| Compound | Symmetry | Functional | Result |
|---|---|---|---|
| Ba2As | Cmc21 | r²SCAN+rVV10 | distance between the nearest barium and arsenic atoms 3.29 Å |
| orthorhombic Ga₄Co₃Y₂ | Fmmm | r2SCAN | distance between the nearest cobalt and gallium atoms 2.43 Å; distance between the nearest yttrium and cobalt atoms 3.01 Å |
| trigonal TcLu₂Ba₃O₉ | P-3m1 | r2SCAN | distance between the nearest technetium and oxygen atoms 1.92 Å; distance between the nearest lutetium and oxygen atoms 2.11 Å; distance between the nearest barium and oxygen atoms 2.89 Å |
| HfZr3As4 | P3m1 | r2SCAN | distance between the nearest hafnium and arsenic atoms 2.65 Å; distance between the nearest zirconium and arsenic atoms 2.67 Å |
| tetragonal InZn₂Ir₄Ti | P4/mmm | r2SCAN | distance between the nearest iridium and zinc atoms 2.64 Å; distance between the nearest titanium and iridium atoms 2.64 Å; distance between the nearest iridium and indium atoms 2.70 Å |
| ThCr2Si2-type Co₂RbSe₂ | I4/mmm | r2SCAN | distance between the nearest cobalt and selenium atoms 2.44 Å; distance between the nearest rubidium and selenium atoms 3.50 Å |
| monoclinic Sn₄Pd₃Ir | Pm | r2SCAN | distance between the nearest iridium and tin atoms 2.63 Å; distance between the nearest palladium and tin atoms 2.64 Å |
| CaLa2Ir | R3m | r2SCAN | distance between the nearest lanthanum and iridium atoms 2.86 Å; distance between the nearest calcium and lanthanum atoms 4.18 Å |